Simulation summary

At the r2SCAN level, PtS (P42/m) (-0.75% biaxial strain in the (001) plane) (remark: without LO-TO splitting) shows a highest Γ-point phonon frequency of 444 cm^-1.
At the PBEsol level, Li3 O4 Ta1 (C2/m) (-1% biaxial strain in the (001) plane) shows a longest center-to-vertex distance in the Ta coordination polyhedron of 2.018 Å and an out-of-plane strain normal to (001) of 0.498 %.
At the r2SCAN level, Hf2ZrN (Immm) shows a ρ of 10.86 g/cm3, a mean nearest-neighbor separation of 2.237 Å, a cell parameter a of 3.240 Å, a lattice constant b of 4.609 Å, a cell parameter along the c axis of 9.467 Å and a Zr-site bond length averaged over the 2 nearest neighbours of 2.304 Å.
According to HSE06, Rb5CuSbAs (R3m) (on the lattice of Cs5CuSbAs) has a lowest optical phonon frequency at Γ (imaginary shown as negative) of 23.24 cm^-1.